DFT results

DFT-PBE run on GeCrTe3, sheet finished: electron affinity = 4.60 eV
DFT-PBE run on cadmoselite (cadmium selenide), (11-20) face, 6.5-Å-thick slab finished: electron affinity = 3.99 eV; vs experiment: CdSe (wurtzite, P63mc): electron affinity 4.95 eV (300 K)
PBEsol+D3(BJ) run on neighborite (sodium magnesium fluoride), (001) face, 5.3-Å-thick slab finished: electron affinity = 2.03 eV
DFT-r2SCAN run on cadmium chloride, isolated sheet finished: electron affinity = 3.58 eV
DFT-PBE run on SnSi3CGe3 (space group No. 8), (010) face, 3.8-Å-thick slab finished: electron affinity = 4.24 eV
revPBE run on Sb2SSeTe, neutral vacancy on the tellurium sublattice (V_Te) (6-fold site) in a sheet, 20-atom supercell (remark: doubtful) finished: electron affinity = 4.43 eV
PBE+D3(BJ) run on rutile tin dioxide, (100) face, 7.2-Å-thick slab finished: electron affinity = 6.73 eV; vs experiment: SnO2 (P42/mnm): electron affinity 4.45 eV
PBEsol+D3(BJ) run on Sb3GaSeS3Te2 (space group No. 8), isolated sheet, thickness of 2 layers (remark: doubtful) finished: electron affinity = 5.37 eV
DFT (LDA) run on TiSn3S7Se, isolated sheet finished: electron affinity = 6.26 eV
DFT-PBE run on PdPtTe2S2, isolated sheet finished: electron affinity = 3.81 eV
DFT-r2SCAN run on InAl2N3 (space group P3m1), (11-20) surface, 8.1 Å film finished: electron affinity = 3.84 eV
DFT-PBE run on wurtzite indium nitride, (10-10) face, 12.3-Å-thick slab finished: electron affinity = 4.66 eV; vs experiment: InN (P63mc): electron affinity 5.8 eV